OFR2 gives S at the N position (S_N) (site 2 of 3) in hafnium zirconium nitride (Hf3Zr4N7) (R3) (1-in-14 replacement) a density of states within about 0.4 eV of the Fermi level of 0.343 states/eV per atom. TM gives rhodium cobalt sulfide (RhCo8S8) (I4/mmm) a density of states within about 0.4 eV of the Fermi level of 0.464 states/eV per atom. HISS predicts that a neutral In-on-Mg antisite in MgRh2In (P4/mmm) (32-atom cell) has a density of states within about 0.4 eV of the Fermi level of 0.240 states/eV per atom. DFT-LDA gives In2Sb2Se3Te3 (P1) a density of states within about 0.4 eV of the Fermi level of 0.300 states/eV per atom. r2SCAN meta-GGA predicts that Sc7BiTe2Se2 (P1) (middle pair) has a density of states within about 0.4 eV of the Fermi level of 0.819 states/eV per atom. r2SCAN meta-GGA predicts that Pt at the Pd position (Pt_Pd) (site 2 of 4) in yttrium palladium telluride (Y2Pd9Te) (P4/mmm) (1-in-36 replacement) has a density of states within about 0.4 eV of the Fermi level of 0.502 states/eV per atom. r2SCAN-L predicts that neutral antisite C on the Si sublattice (C_Si) (4-fold site) in GeSi4C4Sn (Cm) (30-site supercell) (remark: doubtful: the cells may differ in a second way, such as a distortion that only some of them made, so their differences needn't come from the stated change) has a density of states within about 0.4 eV of the Fermi level of 0.097 states/eV per atom. TM predicts that MnFeCoPt intermetallic (P4mm) has a density of states within about 0.4 eV of the Fermi level of 0.962 states/eV per atom, a spin polarisation near the Fermi level of 4.48 % and a largest spin moment on one atom of 3.091 μB. DFT-LDA gives Hg at the Zn position (Hg_Zn) (next to 2 Au, 6 Mg and 2 Zn) in Mg3Au2Zn4 intermetallic (C2/m) (1-in-16 replacement) a density of states within about 0.4 eV of the Fermi level of 0.306 states/eV per atom. GGA-PBEsol gives barium yttrium manganese phosphide (BaYMn4P4) (P4/mmm) a density of states within about 0.4 eV of the Fermi level of 0.699 states/eV per atom, a spin polarisation near the Fermi level of -26.74 % and a largest spin moment on one atom of 1.408 μB. GGA-PBEsol gives Ru at the Mn position (Ru_Mn) (site 1 of 3) in lithium manganese oxide (Li7Mn5O12) (P2/m) (1-in-10 replacement) a density of states within about 0.4 eV of the Fermi level of 0.286 states/eV per atom, a spin polarisation near the Fermi level of -90.54 %, a net spin moment of the cell of 23 μB and a largest spin moment on one atom of 2.270 μB. GGA-PBEsol predicts that Si at the Sn position (Si_Sn) in In7Sn2 intermetallic (P-31m) (1-in-6 replacement) has a density of states within about 0.4 eV of the Fermi level of 0.467 states/eV per atom.